Calculated properties

Compound  Symmetry  System  Functional  Result
SnSbTe3  P21/m  -  rVV10  electronic DOS in a window of about ±0.2 eV centered on the Fermi energy 0.498 states/eV per atom; Voigt–Reuss–Hill shear modulus 6.86 GPa; Hill-averaged Young's modulus 19.24 GPa; Poisson's ratio (Hill) 0.403
Cu3Zr(0001) surface  P63/mmc  slab thickness = 10.4 Å  r2SCAN meta-GGA  ⟨d_NN⟩ 2.574 Å; extent of the slab's atomic coordinates along the surface normal 8.306 Å; closest atom–atom distance 2.500 Å